Simulation summary

Within G0W0@ωB97X-D3(BJ)//ωB97X-D3(BJ), gaseous MnOBr2 (name: dibromooxomanganese) (remark: not checked against measurements) is found to have an EB of occupied level 19 (numbered from the HOMO, degenerate levels grouped) of 15.6 eV, an EB of occupied level 20 (numbered from the HOMO, degenerate levels grouped) of 24.3 eV, an EB of occupied level 21 (numbered from the HOMO, degenerate levels grouped) of 29.3 eV and an EB of occupied level 22 (numbered from the HOMO, degenerate levels grouped) of 30.0 eV.
Within G0W0@ωB97X-D3(BJ)//ωB97X-D3(BJ), gaseous Ru(CO)3(PF3) (name: tricarbonyl(trifluorophosphine)ruthenium) (remark: not checked against measurements) is found to have an EB of occupied level 19 (numbered from the HOMO, degenerate levels grouped) of 19.7 eV, an EB of occupied level 20 (numbered from the HOMO, degenerate levels grouped) of 22.3 eV, an EB of occupied level 21 (numbered from the HOMO, degenerate levels grouped) of 34.7 eV, an EB of occupied level 22 (numbered from the HOMO, degenerate levels grouped) of 35.5 eV, an EB of occupied level 23 (numbered from the HOMO, degenerate levels grouped) of 38.0 eV and an EB of occupied level 24 (numbered from the HOMO, degenerate levels grouped) of 39.6 eV.
Within G0W0@ωB97X-D3(BJ)//ωB97X-D3(BJ), gaseous V(NEtMe)4 (name: tetrakis(ethylmethylamido)vanadium) (remark: not checked against measurements) is found to have an EB of occupied level 19 (numbered from the HOMO, degenerate levels grouped) of 18.8 eV, an EB of occupied level 20 (numbered from the HOMO, degenerate levels grouped) of 21.3 eV, an EB of occupied level 21 (numbered from the HOMO, degenerate levels grouped) of 23.5 eV and an EB of occupied level 22 (numbered from the HOMO, degenerate levels grouped) of 26.7 eV.
gaseous Fe(iPr-amd)2 (name: bis(N,N'-diisopropylacetamidinato)iron) was studied in G0W0@ωB97X-D3(BJ)//ωB97X-D3(BJ) (remark: not checked against measurements), where its EB of occupied level 19 (numbered from the HOMO, degenerate levels grouped) equals 12.0 eV, its EB of occupied level 20 (numbered from the HOMO, degenerate levels grouped) equals 12.0 eV, its EB of occupied level 21 (numbered from the HOMO, degenerate levels grouped) equals 12.0 eV, its EB of occupied level 22 (numbered from the HOMO, degenerate levels grouped) equals 12.2 eV, its EB of occupied level 23 (numbered from the HOMO, degenerate levels grouped) equals 12.3 eV and its EB of occupied level 24 (numbered from the HOMO, degenerate levels grouped) equals 12.5 eV.